Calculated properties

amorphous silicon oxycarbide with 9% C and no H (modelled as Si42C10O64), one CO molecule, at one cell's bottleneck, in a ring of 6 Si, 1 C and 5 O atoms, centred 1.78 Å from the nearest atom of the undisturbed glass, closest contact C to O 2.30 Å | rev-vdW-DF2 on r2SCAN+rVV10 geometries (remark: not checked against measurements; the glass is a bond-switching model; for the intact gas, which may also react with the glass) | barrier to permeation (highest point of the easiest path through the glass, relative to the free gas): 2.60 eV | barrier to diffusion (highest point of the easiest path through the glass, relative to the lowest site): 2.94 eV
porous carbon-doped oxide (SiCOH) with a methyl-to-silicon ratio of 2:3 (Si$_{27}$C$_{18}$O$_{45}$H$_{54}$ supercell), one HCl molecule, single-cell bottleneck, center-to-nearest-atom distance 3.03 Å in the pristine glass, closest gas–glass approach 2.36 Å between H and H | r2SCAN on r2SCAN+rVV10 geometries (remark: not checked against measurements; the glass is a bond-switching model; the gas only turns or shifts at the saddle; the top is approximate, as no saddle converged) | barrier to permeation (highest point of the easiest path through the glass, relative to the free gas): -0.09 eV | barrier to diffusion (highest point of the easiest path through the glass, relative to the lowest site): 0.17 eV
amorphous phase of Si$_{4}$O$_{5}$N$_{2}$, one triplet O2 molecule, bottleneck of one supercell, Si8N3O5 ring, centered 1.96 Å from the nearest atom of the pristine host, shortest guest–host distance 2.42 Å for O···O | r2SCAN on r2SCAN+rVV10 geometries (remark: not checked against measurements; a learned potential made the glass; the search can miss sites where the gas takes an electron or reacts) | barrier to permeation (highest point of the easiest path through the glass, relative to the free gas): 1.03 eV | barrier to diffusion (highest point of the easiest path through the glass, relative to the lowest site): 0.99 eV
a-SiO$_{2}$ with a low mass density, one H2 molecule, at the limiting aperture of a single model cell, centered 3.24 Å from the closest atom of the undeformed glass, with a nearest contact of 2.95 Å from diffusant H to network O | r2SCAN+rVV10 (remark: not checked against measurements; the glass is a bond-switching model; the top is approximate, as no saddle converged) | barrier to permeation (highest point of the easiest path through the glass, relative to the free gas): -0.06 eV | barrier to diffusion (highest point of the easiest path through the glass, relative to the lowest site): 0.06 eV | zero-point correction to the barrier to permeation: 0.03 eV
hydrogenated amorphous silicon carbide (SiC:H) with 42% H (modelled as Si40C44H60), one CH4 molecule, at one cell's bottleneck, in a ring of 10 Si and 10 C atoms, centred 1.29 Å from the nearest atom of the undisturbed glass, closest contact H to H 1.69 Å | PBE0-D3(BJ) on r2SCAN+rVV10 geometries (remark: not checked against measurements; the glass is a bond-switching model) | barrier to permeation (highest point of the easiest path through the glass, relative to the free gas): 2.42 eV | barrier to diffusion (highest point of the easiest path through the glass, relative to the lowest site): 2.39 eV
P-doped silica glass (PSG, atomic P/Si = 1/8, Si$_{32}$P$_{4}$O$_{74}$ supercell), one NH3 molecule, in the ring of 8 Si and 8 O forming one cell's limiting constriction, whose centre lies 1.89 Å from the nearest atom of the undistorted network, shortest contact 1.95 Å for H···O | r2SCAN on r2SCAN+rVV10 geometries (remark: not checked against measurements; the glass is a bond-switching model; a lower path may be missing) | barrier to permeation (highest point of the easiest path through the glass, relative to the free gas): 0.78 eV | barrier to diffusion (highest point of the easiest path through the glass, relative to the lowest site): 1.29 eV
hydrogenated amorphous carbon (a-C:H) with 36% H (modelled as C96H54), one H2O molecule, at one cell's bottleneck, in a ring of 26 C atoms, centred 1.39 Å from the nearest atom of the undisturbed glass, closest contact H to H 1.83 Å | rev-vdW-DF2 on r2SCAN+rVV10 geometries (remark: not checked against measurements; the glass is a bond-switching model; for the intact gas, which may also react with the glass) | barrier to permeation (highest point of the easiest path through the glass, relative to the free gas): 1.68 eV | barrier to diffusion (highest point of the easiest path through the glass, relative to the lowest site): 2.07 eV
amorphous hydrogenated silicon carbonitride (a-SiCN:H) containing 21 at.% hydrogen (Si$_{46}$N$_{32}$C$_{26}$H$_{28}$ model), one Xe atom, at the bottleneck window of one cell, a ring made up of 10 Si, 5 C and 5 N, centered 1.66 Å from the nearest atom of the guest-free glass, shortest contact r(Xe···H) = 2.37 Å | rev-vdW-DF2 on r2SCAN+rVV10 geometries (remark: not checked against measurements; the glass is a bond-switching model; counted from a lower form of the glass) | barrier to permeation (highest point of the easiest path through the glass, relative to the free gas): 3.90 eV | barrier to diffusion (highest point of the easiest path through the glass, relative to the lowest site): 4.23 eV
hydrogenated amorphous silicon, with 10% H (modelled as H12Si108), one NH3 molecule, at one cell's bottleneck, centred 1.72 Å from the nearest atom of the undisturbed glass, closest contact H to H 1.70 Å | rev-vdW-DF2 on r2SCAN+rVV10 geometries (remark: not checked against measurements; a learned potential made the glass; for the intact gas, which may also react with the glass; what the saddle joins is unconfirmed; a lower path may be missing; the top is approximate, as no saddle converged) | barrier to permeation (highest point of the easiest path through the glass, relative to the free gas): 1.58 eV | barrier to diffusion (highest point of the easiest path through the glass, relative to the lowest site): 1.72 eV
a-BN with sp² hybridization, one Ne atom, at the bottleneck of one cell, in a ring of 6 B and 6 N atoms, centered 1.88 Å from the nearest atom of the unperturbed glass, shortest contact Ne–B 2.17 Å | r2SCAN+rVV10 (remark: not checked against measurements; the glass is a bond-switching model) | barrier to permeation (highest point of the easiest path through the glass, relative to the free gas): 2.96 eV | zero-point correction to the barrier to permeation: 0.05 eV
fluorine-doped silicate glass (SiOF) with 7 at% F (Si$_{36}$F$_{8}$O$_{68}$ supercell), one NH3 molecule, in the ring of 8 Si and 8 O forming one cell's limiting constriction, whose centre lies 1.71 Å from the nearest atom of the undistorted network, shortest contact 2.15 Å for H···O | rev-vdW-DF2 on r2SCAN+rVV10 geometries (remark: not checked against measurements; the glass is a bond-switching model; a lower path may be missing) | barrier to permeation (highest point of the easiest path through the glass, relative to the free gas): 0.54 eV | barrier to diffusion (highest point of the easiest path through the glass, relative to the lowest site): 1.07 eV
OSG (SiCOH) with one methyl group per three Si atoms (modeled as Si$_{30}$C$_{10}$O$_{55}$H$_{30}$), one N2 molecule | r2SCAN on r2SCAN+rVV10 geometries (remark: not checked against measurements; the glass is a bond-switching model; in some cells what the saddle joins is unconfirmed, or the top is approximate, as no saddle converged, or the barrier is only a lower bound for its path) | barrier to permeation (highest point of the easiest path through the glass, relative to the free gas, median over 5 cells): 0.63 eV